Formula  Symmetry  System  Method  Remark  Highest phonon wavenumber at q = 0 (without LO–TO splitting) [1/cm]
Y3GaN4  R-3m  -  DFT-PBE  without LO-TO splitting  570
ScTlSe2  R-3m  -  DFT-r2SCAN  without LO-TO splitting  266
HfZrGe2O8  I-4  -  SevenNet-0+D3(BJ) (machine-learned potential)  without LO-TO splitting  740
MnWSn  P6_3/mmc  -  SevenNet-0 (machine-learned potential)  without LO-TO splitting  241
TaSbO5  Pm  -  PET-OMat-S (machine-learned potential)  without LO-TO splitting  857
ZrCrN2  P-6m2  -  MACE-MPA-0 (machine-learned potential)  without LO-TO splitting  506
ZrTe2  P-3m1  +3% biaxial strain in the (0001) plane  DFT (LDA)  without LO-TO splitting  212
NiHg4  Im-3m  at 6 GPa  rev-vdW-DF2  without LO-TO splitting  249
Hf4TaC5  I4/mmm  -  MACE-MPA-0 (machine-learned potential)  without LO-TO splitting  639
Sc2BiAlO6  R3  -  MACE-MPA-0+D3(BJ) (machine-learned potential)  without LO-TO splitting  643
VMoGeSi3  Amm2  -  PET-OMat-S (machine-learned potential)  without LO-TO splitting  362
Ta2Te5  I4/mmm  -  MACE-MPA-0 (machine-learned potential)  without LO-TO splitting  214